First-principles data

Calculations on a surface Cu atom (bonded to 9 Cu, and to Si of the adsorbate; level with the adsorbate-free surface's top heavy atom; Cu-Cu 2.50 to 2.59 Å, Cu-adsorbate Si 2.57 Å) beside reacted SiH3(NiPr2) (split into C6H16NSi (on Cu) and H (on Cu)) on bare Cu(111) surface (adsorbed at an areal density of 1.14/nm²) with RPBE ΔSCF on r2SCAN+rVV10 geometries (remark: its lab check passed, but had no case like this; other products may be lower) yield a Cu 2p3/2 core-level binding energy (CLBE, Fermi-level reference, aligned to one measured peak) of 932.75 eV and a Cu 2p3/2 chemical shift referenced to the substrate's own Cu 2p3/2 line of -0.06 eV.